At the PBEsol ΔSCF on r2SCAN geometries level, the complex formed by an O vacancy defect and interstitial H in indium gallium zinc oxide (InGaZnO₄) (P2/m, No. 10) (Ga and Zn ordered in rows, charge +1, on the O site with 2 Ga at 1.88 to 2.15 Å and 2 Zn at 1.97 Å, atom: Ga with 1 H at 1.77 Å and 4 O at 1.89 to 2.09 Å, 1.8 Å from the defect) (remark: such values missed their lab check, which had only other elements) shows a core-level Ga 2p binding-energy shift (relative to the perfect crystal) of 0.53 eV.
At the PBE0-D3(BJ)//ωB97X-D3(BJ) level, the gas-phase reaction HfI4 + Si(CH3)(OSiH3)3 → Hf(CH3)I3 + SiI(OSiH3)3 (second reactant: a molecular model of a methyl; surface modeled: a low-k organosilicate) (remark: not checked against measurements; another of the model's groups binds in the highest saddle, which may lie too low) shows an activation enthalpy at 298 K (from separated reactants, singlet path) of 127.7 kJ/mol.